Computed values

AgC2S2O6F6 in P-1, sheet, 2 layers by r²SCAN+rVV10 => work function 7.01 eV
PdAl2 in Fm-3m, Pt substituting for Pd, 12.5% Pt by HSE06 => density of states N(E) averaged over approximately EF ± 0.4 eV 0.339 states/eV per atom
AgSn2Se3 in Immm, (010) surface, 8.6 Å film by LDA (remark: doubtful: it includes the strain energy of another functional's geometry) => specific surface energy 0.48 J m⁻²
MoPt₂Si₃ in Pmc2₁ by LDA (remark: doubtful: it includes the strain energy of another functional's geometry) => E_f -0.69 eV atom⁻¹
(100)-oriented AgBGeO₄ surface in I-4, 9.7 Å slab by PBEsol => electron affinity χ 4.04 eV
CsCl-type nickel monoaluminide, Ni-site Mn, substituted fraction x = 1/16 by HSE06 => substitution energy 2.66 eV
HgAlGaTe₂Se₂ in P1 by LDA => mh* (harmonic average over directions) 0.244 m0, mixing energy relative to HgGa₂Te₂Se₂ and HgAl₂Te₂Se₂ in the P1 structure 3.943 meV atom⁻¹
MgCu2 in P63/mmc, neutral Cu vacancy (site 1 of 2), 36-atom cell, Cu-rich by LDA (remark: doubtful: it includes the strain energy of another functional's geometry) => E_form 1.33 eV
LaNiN in P4₂/mmc, N-site P, substituted fraction x = 1/8 by r²SCAN+rVV10 => density of states N(E) averaged over approximately EF ± 0.4 eV 0.479 states/eV per atom
(010)-oriented HfNb₂MoC₄ surface in C2/m, 4.7 Å slab by PBEsol+DMFT => long-time d-shell moment in the paramagnet (maximum over sites) 0.157 μ_B, maximum equal-time d-shell moment 1.738 μ_B, quasiparticle mass enhancement 1.085
Ru2Al3 in I4/mmm, Bi substituting for Al (next to 6 Al and 8 Ru), 1 in 15 by r²SCAN => lattice parameter a 3.104 Å, cell length c 14.46 Å, mean dopant–neighbour distance over the 14 closest atoms 2.878 Å, ΔV_atom/V_atom 3.043 %
Pd₂CuAl₃ in P4/mmm by PET-MAD-S 1.6 (machine-learned potential) (remark: without LO-TO splitting) => top zone-centre optical mode 335 cm^-1
Cd₄HgSTe₄ in R3m, S-site Br, substituted fraction x = 1/4 by r²SCAN => lattice parameter a 4.602 Å, cell length c 55.54 Å, mean dopant–neighbour distance over the 4 closest atoms 3.024 Å, ΔV_atom/V_atom 2.254 %
(100)-oriented Hf₂PdSi₂ surface in Immm, 3.8 Å slab by r²SCAN => work function 3.93 eV
Pt4S5Te3 in Pm by rVV10 => E_f -0.38 eV atom⁻¹
CoNiCu₂ in P3m1, neutral vacancy on the Ni sublattice, 36-atom host supercell, chemical potentials taken from the elemental phases by PET-OMat-S (machine-learned potential) => E_form 1.57 eV
ZrTiS4 in C2/m, Br substituting for S (next to 2 Ti and 1 Zr), 1 in 24 by r²SCAN+D3(BJ)-ATM => calculated largest energy gap near the Fermi level 0.748 eV, calculated E_gap (HOMO-LUMO) 0.000 eV
(100)-oriented BaZn₃Ga surface in I4mm, 6.7 Å slab by r²SCAN => specific surface energy 0.80 J m⁻²
HfTa₂TiO₈ in Cm, neutral vacancy on the Ta sublattice (site 1 of 2), 36-atom supercell by r²SCAN+D3(BJ) => density of states N(E) averaged over approximately EF ± 0.4 eV 0.149 states/eV per atom
Pd2Au8Ag in C2/m, (100) surface, 14.0 Å film by SG4 (remark: doubtful: it includes the strain energy of another functional's geometry) => specific surface energy 1.58 J m⁻²
(110)-oriented LiTlZnSe₂ surface in C2/m, 11.6 Å slab by HSE06 => electron affinity χ 3.27 eV
CuTaVO₆ in P1 by r²SCAN (remark: not the ground state; doubtful) => mh* (harmonic average over directions) 1.088 m0
W₄Ru₃Co in Fmmm by PBEsol => density of states N(E) averaged over approximately EF ± 0.4 eV 0.884 states/eV per atom
RhSn₄ in P4/nbm by r²SCAN => density of states N(E) averaged over approximately EF ± 0.2 eV 0.338 states/eV per atom
calcium selenite in P2₁/c, Se-site In, substituted fraction x = 1/8 by HISS => calculated E_gap (HOMO-LUMO) 3.076 eV, total magnetization of the cell 1 μ_B, largest on-site spin moment 0.434 μ_B
Sc2Se3 in P21/m, (010) surface, 3.8 Å film by r²SCAN => valence band maximum below the vacuum level 6.33 eV
HgTlCl, (100) slab, about 9 Å thick, orientation given in the ordered crystal's axes, with bromine in place of the outermost chlorine by PBEsol => electron affinity χ 4.02 eV
Pt3TiTeSe7 in Cm, sheet, 1 layer by HSE06+BSE => binding energy of the first direct exciton 0.426 eV, E_opt (first bright exciton) 0.946 eV
Ga8Te5S3 in P3m1, Sb substituting for S (site 2 of 3), 1 in 9 by LDA (remark: doubtful) => total magnetization of the cell 0.000 μ_B, largest on-site spin moment 0.000 μ_B
(001)-oriented MgIn₄Ga₄ surface in I4/mmm, 9.4 Å slab by PET-OMat-S (machine-learned potential) => specific surface energy 0.38 J m⁻²
ScZr₃Sn₂ in P-4m2, neutral vacancy on the Sn sublattice, 24-atom host supercell, chemical potentials taken from the elemental phases by LDA (remark: doubtful: it includes the strain energy of another functional's geometry) => E_form 4.30 eV
indium disilicate in Fd-3m, Si-site Cr, substituted fraction x = 1/8 by HISS (remark: doubtful) => calculated largest energy gap near the Fermi level 3.295 eV